Computed values

At the DFT-PBE level, LaAu (space group Cmcm) (at 1 GPa) shows a density of states within about 0.2 eV of the Fermi level of 0.716 states/eV per atom and a mean Fermi velocity of 4.430 10⁵ m/s.
At the DFT-PBEsol level, MgPbS2 (space group P-4m2) (on the lattice of MgHgS2) (remark: doubtful: the gap is so narrow that the bands may be crossed or inverted) shows a theoretical band gap of 0.06 eV.
According to PBEsol+SOC, TaVMoSi6 (space group P2) (at 3 GPa) has a density of states within about 0.2 eV of the Fermi level of 0.404 states/eV per atom.
According to DFT-PBEsol, TiNi5 (space group F-43m) has a formation energy of -0.24 eV per atom.
At the PET-OMat-S (machine-learned potential) level, Ba2NbTiO6 (space group P4/mmm) shows a volume of 13.8 Å³ per atom.
According to DFT (LDA), a two-dimensional crystal of molybdenum(IV) telluride has a work function of 4.69 eV.
At the DFT-PBEsol level, Ga2NP (space group P3m1) (+2.4% uniaxial strain along [0001]) (remark: without LO-TO splitting) shows a highest zone-center phonon frequency of 541 cm⁻¹.
According to HSE06@PBE, Ge2SeTe (space group R-3m) has a theoretical band gap of 0.45 eV.
According to optB86b-vdW, CoCu (space group P-6m2) has a net magnetic moment of 0.81 μB per atom.
According to Stillinger-Weber (force field), ordered ZnSe0.5Te0.5 (space group Pmc21) (Pm order with 67% unlike pairs) has an energy relative to the P3m1 order of -13.38 meV/atom.
According to r²SCAN+SOC, wurtzite LaN (space group P63mc) has a theoretical band gap of 1.44 eV.
At the DFT-PBEsol level, CdGePAs (space group R3m) shows a volume of 24.1 Å³ per atom.